We ran revTPSS on Ti7AlN2 (space group Fm-3m) and found that its calculated band gap is 0.00 eV.
We ran r²SCAN on scheelite SrWO4 (space group I41/a) (+1.5% shear strain between [001] and [100]) and found that its direction-averaged hole mass mh (harmonic mean) is 2.514 mₑ, its strain-induced change in total energy is 0.364 meV per atom and its shear stress is 0.523 GPa.